When the (210) surface of Mg2Ir5GaB2 (P4/mbm) (ending in Ir2B2 over Ir and, on the other side, ending in Mg over Mg and Ir3Ga) is calculated with r²SCAN, the average surface formation energy is 2.19 J/m^2 and the tensile surface stress averaged over both faces and all in-plane directions is 1.6 N/m.
We ran r2SCAN+rVV10 with HSE06 band edges on a lithium-for-magnesium substitution in tetragonal AgMg2InTe4 (I-42m) (in the growth that favours it most) and found that its energy of formation for net charge 0 with the electron chemical potential at the VBM is 1.08 eV and its energy of formation for net charge -1 with the electron chemical potential at the VBM is 1.23 eV.
When a fluorine-for-oxygen substitution in rhombohedral Y4Ti3GeO14 (R-3m) (site 18h at 0.14 0.86 0.69, in the growth that favours it most) is calculated with r2SCAN with HSE06 band edges (remark: further charges may be stable), the energy of formation for net charge +1 with the electron chemical potential at the VBM is -2.73 eV and the energy of formation for net charge 0 with the electron chemical potential at the VBM is 1.04 eV.
We ran r2SCAN+rVV10 on a neutral vacancy on the arsenic sublattice in tetragonal ordered InSb0.5As0.5 (I-42d) (As-rich) and found that its defect formation energy without geometry optimisation is 2.70 eV.
We ran r²SCAN on monoclinic ordered Sr0.2Ca0.8O (101) (C2/m) (terminated by SrCa4O5 over SrCa4O5) and found that its surface relaxation Δz of the outer O atoms (relative to the slab center, outward positive) is -0.06 Å, its surface relaxation Δz of the outer Ca atoms (relative to the slab center, outward positive) is -0.06 Å and its surface relaxation Δz of the outer Sr atoms (relative to the slab center, outward positive) is 0.08 Å.
When rhombohedral RbTmS2 (0001) (R-3m) (terminated by a half-occupied layer of Rb over S, from the bulk band edges) is calculated with HSE (remark: The ionisation energy lies outside the usual range, so it may be wrong; 4f levels left out), the ionisation energy is 2.02 eV.
We ran HSE on orthorhombic SrCu2S2 (100) (Pnma) (terminated by a half-occupied layer of Sr over S, from the bulk band edges) and found that its E_vac − E_CBM is 1.95 eV.
We ran r²SCAN on orthorhombic V2Al5Ge5 (010) (Cmcm) (terminated by Al over Ge and 2 Al) and found that its WF is 4.46 eV.
When Hf3TaC4 (R-3m) is calculated with r²SCAN, the heat of formation is -1.01 eV per atom.
We ran HSE on interstitial H in Hg2(AsO4)F (C2/c) and found that its donor level (0/+) above E_v is 2.18 eV and its donor ionization energy (0/+) is 0.03 eV.
We ran r2SCAN with HSE06 band edges on Mg on Te's site in Sr2MgTeO6 (C2/m) (remark: further charges may be stable) and found that its double acceptor level (2-/-) above E_v is 1.93 eV, its double acceptor level (2-/-) below E_c is 2.66 eV, its transition level (4-/3-) above E_v is 2.85 eV and its transition level (4-/3-) below E_c is 1.74 eV.
We ran HSE on a pair made of a zirconium-for-hafnium substitution and a calcium-for-hafnium substitution in monoclinic HfO2 (P21/c) and found that its complex binding energy ((Ca_{Hf}-Zr_{Hf})^2- formed from Ca_{Hf}^2- + Zr_{Hf}^0, > 0 is attractive) is 0.05 eV.
We ran r2SCAN with HSE06 band edges on a vanadium-for-gallium substitution in rhombohedral Ga3O3(PO4) (R3m) and found that its full width at half maximum of the emission band at 300 K for hole capture at charge 0 is 0.76 eV.
We ran r2SCAN with HSE06 band edges on a vacancy on the zinc sublattice in cubic ordered Cd0.25Zn0.75Se (P-43m) and found that its double acceptor level (2-/-) above E_v is 0.94 eV and its double acceptor level (2-/-) below E_c is 1.15 eV.
We ran r2SCAN with HSE06 band edges on S vacancy in BaCu2GeS4 (P3121) (site 6c at 0.05 0.53 0.05, in the growth that favours it most) (remark: further charges may be stable) and found that its midgap formation energy is 1.23 eV.
When tetragonal Zr9Pt11 (101) (I4/m) (terminated by ZrPt over Pt) is calculated with r²SCAN, the WF is 3.97 eV.
When triclinic Dy2Cu(SO4)2(TeO3)2 (001) (P-1) (terminated by Dy over O, from the bulk band edges) is calculated with r²SCAN (remark: 4f levels left out), the ionisation energy is 6.63 eV.
We ran r²SCAN on tetragonal ScTi2Cu4 (001) (I4/mmm) (terminated by Cu over Cu and Ti) and found that its WF is 3.67 eV.
We ran r2SCAN+U on the (11-20) surface of LaMnSbO6 (P312) (ending in O over O and O) and found that its surface formation energy is 1.44 J/m^2.
When the (110) surface of KMnHP3O10 (C2/c) (ending in half a plane of MnH over K, from the bulk band edges) is calculated with r2SCAN+U, the ionisation energy is 6.39 eV.
When rhombohedral Bi2SnTe4 (0001) (R-3m) (terminated by Te over Bi, from the bulk band edges) is calculated with HSE, the ionisation energy is 5.12 eV.
When a nitrogen-for-selenium substitution in orthorhombic TmAgSe2 (P212121) (site 4a at 0.23 0.98 0.53) is calculated with HSE (remark: 4f levels left out), the acceptor ionization energy (-/0) is 0.03 eV and the acceptor level (-/0) below E_c is 2.02 eV.
When a pair made of an indium-for-gallium substitution and a carbon-for-nitrogen substitution in wurtzite GaN (P63mc) is calculated with r²SCAN, the energy of the lowest-lying structure found with net charge -1 and pair distance 3.23 Å, referenced to the closest pair is -0.21 eV, the energy of the lowest-lying structure found with net charge -1 and pair distance 3.73 Å, referenced to the closest pair is -0.13 eV, the energy of the lowest-lying structure found with net charge -1 and pair distance 3.74 Å, referenced to the closest pair is -0.11 eV and the energy of the lowest-lying structure found with net charge -1 and pair distance 4.54 Å, referenced to the closest pair is -0.06 eV.
When orthorhombic LaPdIn2 (001) (Cmcm) (terminated by In over LaPd) is calculated with r²SCAN, the WF is 3.94 eV.